{"compound": "A15 V3Pt", "method": "HSE06 hybrid DFT", "theoretical bandgap [eV]": 0.00, "experiment": "band gap = 0 eV (A15, a metal, no gap)"}
{"compound": "Ta4VW", "space_group": "Pmmm", "system": "m/n superlattice, m = 1, n = 1", "method": "MS-B86bl", "remark": "doubtful: it includes the strain energy of another functional's geometry", "E_f [eV/atom]": -0.02}
{"compound": "Ni3Bi", "space_group": "Pm-3m", "method": "DFT (PBEsol)", "mean atomic volume [Å³/atom]": 13.4}
{"compound": "AlSiP", "space_group": "P3m1", "method": "r2SCAN meta-GGA", "direction-averaged hole mass m_h (harmonic mean) [m_0]": 0.297}
{"compound": "ZnCd5S2Te4", "space_group": "P3m1", "method": "SCAN+rVV10", "remark": "doubtful: it includes the strain energy of another functional's geometry", "E_f [eV/atom]": -0.52}
{"compound": "MgSiAsP", "space_group": "I212121", "system": "1 + 1 superlattice", "method": "PBEsol+D3(BJ)", "direction-averaged hole mass m_h (harmonic mean) [m_0]": 0.284}
{"compound": "Zn2Hg4TeSSe4", "space_group": "Cm", "system": "m/n superlattice, m = 2, n = 2", "method": "r2SCAN meta-GGA", "mean atomic volume [Å³/atom]": 27.5}
{"compound": "Zr4C3S", "space_group": "Cmmm", "method": "mBEEF", "theoretical bandgap [eV]": 0.00}
{"compound": "NaLiLaBiSe4", "space_group": "Pm", "system": "m/n superlattice, m = 2, n = 2", "method": "PET-OMat-S (machine-learned potential)", "mean atomic volume [Å³/atom]": 26.9}
{"compound": "LaCuAuGe2", "space_group": "I-4m2", "method": "HSE06 hybrid DFT", "theoretical bandgap [eV]": 0.00}
{"compound": "NaAgCdSeS", "space_group": "P3m1", "system": "m/n superlattice, m = 2, n = 2", "method": "CAM-B3LYP", "theoretical bandgap [eV]": 3.32}
{"compound": "Mn2Rh2Co2AlGa", "space_group": "P-4m2", "system": "m/n superlattice, m = 2, n = 2", "method": "DFT-LDA", "electronic density of states near the Fermi level (within about 0.4 eV) [states/eV per atom]": 0.612, "spin polarisation of the electronic states near the Fermi level [%]": 74.82, "maximum atom-resolved spin moment [Bohr magnetons]": 2.949, "E_MAE (easy axis > 0) [meV atom⁻¹]": 0.001, "uniaxial magnetocrystalline anisotropy constant K_u (positive for easy axis) [MJ/m³]": 0.019, "orbital magnetic moment of the most magnetic element [Bohr magnetons]": 0.033}